Simulation summary

1. C₂₈H₂₂CuN₈O₆ [P1̄]: r2SCAN+rVV10 opposite-spin valence band edge below the VBM 0.07 eV, opposite-spin CBM relative to the overall CBM 1.23 eV
2. CdInPuCl₆ [P3̄1c]: r2SCAN+U opposite-spin valence band edge below the VBM 0.29 eV, opposite-spin CBM relative to the overall CBM 1.25 eV
3. BaAgCuF6 [C2]: r2SCAN+U opposite-spin valence band edge below the VBM 0.21 eV, opposite-spin CBM relative to the overall CBM 3.79 eV
4. FrMnF4·2H2O [C2/c]: r2SCAN+U opposite-spin valence band edge below the VBM 1.58 eV, opposite-spin CBM relative to the overall CBM 1.97 eV
5. BaCu(SeO3)2 [Pmn21]: r2SCAN+U opposite-spin valence band edge below the VBM 0.28 eV, opposite-spin CBM relative to the overall CBM 2.25 eV
6. CuRhF₅ [C2/c]: r2SCAN+U+rVV10 opposite-spin valence band edge below the VBM 0.02 eV, opposite-spin CBM relative to the overall CBM 0.81 eV
7. CoC₂N₄H₂ [Pnnm]: r2SCAN opposite-spin valence band edge below the VBM 0.27 eV, opposite-spin CBM relative to the overall CBM 2.59 eV
8. EuSbO2I [Cmcm]: r2SCAN opposite-spin valence band edge below the VBM 2.68 eV, opposite-spin CBM relative to the overall CBM 0.09 eV
9. Rb3NpPu2S6 [C2/m]: r2SCAN+rVV10 opposite-spin valence band edge below the VBM 2.01 eV, opposite-spin CBM relative to the overall CBM 0.85 eV
10. Rb₂NaVBr₆ [Fm3̄m]: r2SCAN+U+rVV10 opposite-spin valence band edge below the VBM 0.18 eV, opposite-spin CBM relative to the overall CBM 1.22 eV
11. Na₂CrTi₃(PO₄)₆ [P1]: r2SCAN+U opposite-spin valence band edge below the VBM 0.03 eV, opposite-spin CBM relative to the overall CBM 1.87 eV
12. NaYbP₂O₇ [P2₁/c]: r2SCAN opposite-spin valence band edge below the VBM 0.37 eV, opposite-spin CBM relative to the overall CBM 4.77 eV
13. Fr₂NiBr₅ [I4mm]: r2SCAN+U+rVV10 opposite-spin valence band edge below the VBM 0.04 eV, opposite-spin CBM relative to the overall CBM 1.56 eV
14. RbCuPuS3 [Cmcm]: r2SCAN+rVV10 opposite-spin valence band edge below the VBM 0.44 eV, opposite-spin CBM relative to the overall CBM 1.31 eV
15. Eu₆SeO₁₂ [R3̄]: r2SCAN opposite-spin valence band edge below the VBM 1.12 eV, opposite-spin CBM relative to the overall CBM 1.67 eV
16. EuCuScTe₃ [Cmcm]: r2SCAN+rVV10 opposite-spin valence band edge below the VBM 0.38 eV, opposite-spin CBM relative to the overall CBM 0.01 eV
17. Tl₂Cr₂USe₆ [C2/m]: r2SCAN+rVV10 opposite-spin valence band edge below the VBM 0.47 eV, opposite-spin CBM relative to the overall CBM 1.10 eV
18. C7H17EuO11 [P-1]: r2SCAN+rVV10 opposite-spin valence band edge below the VBM 0.15 eV, opposite-spin CBM relative to the overall CBM 3.86 eV
19. TlBiMn₂O₆ [R3]: r2SCAN+U opposite-spin valence band edge below the VBM 1.15 eV, opposite-spin CBM relative to the overall CBM 0.03 eV
20. C₁₄H₁₈N₁₂NiO₈ [P1̄]: r2SCAN+rVV10 opposite-spin valence band edge below the VBM 0.30 eV, opposite-spin CBM relative to the overall CBM 0.01 eV
21. C18H8Cl2CuI2N2O2 [P21/c]: r2SCAN+rVV10 opposite-spin valence band edge below the VBM 0.05 eV, opposite-spin CBM relative to the overall CBM 0.14 eV
22. Ca₃Cr₂Ti₃O₁₂ [Ia3̄d]: r2SCAN+U opposite-spin valence band edge below the VBM 0.04 eV, opposite-spin CBM relative to the overall CBM 0.04 eV
23. Na6TiBr8 [R-3m]: r2SCAN+U+rVV10 opposite-spin valence band edge below the VBM 2.36 eV, opposite-spin CBM relative to the overall CBM 0.56 eV
24. SrCa₇Mn₅Ti₃O₂₂ [P1]: r2SCAN+U opposite-spin valence band edge below the VBM 0.26 eV, opposite-spin CBM relative to the overall CBM 1.06 eV
25. Ca₂MnGeO₆ [P2₁/c]: r2SCAN+U opposite-spin valence band edge below the VBM 0.03 eV, opposite-spin CBM relative to the overall CBM 1.19 eV
26. Rb2CuVCl6 [P-3m1]: r2SCAN+U+rVV10 opposite-spin valence band edge below the VBM 0.11 eV, opposite-spin CBM relative to the overall CBM 1.47 eV
27. AmCl3 [P63/m]: r2SCAN opposite-spin valence band edge below the VBM 0.91 eV, opposite-spin CBM relative to the overall CBM 2.60 eV
28. Cs₂Pd₃USe₆ [Fmmm]: r2SCAN+rVV10 opposite-spin valence band edge below the VBM 0.51 eV, opposite-spin CBM relative to the overall CBM 0.39 eV
29. CaVO3 [P-1]: r2SCAN+U opposite-spin valence band edge below the VBM 1.75 eV, opposite-spin CBM relative to the overall CBM 0.75 eV
30. K₂Ba₂NpO₆ [C2/m]: r2SCAN+U opposite-spin valence band edge below the VBM 0.14 eV, opposite-spin CBM relative to the overall CBM 0.17 eV
31. La₂NiIrO₆ [P2₁/c]: r2SCAN+U opposite-spin valence band edge below the VBM 0.19 eV, opposite-spin CBM relative to the overall CBM 1.79 eV
32. Na₂CaCoF₆ [P2₁/c]: r2SCAN+U opposite-spin valence band edge below the VBM 0.85 eV, opposite-spin CBM relative to the overall CBM 0.58 eV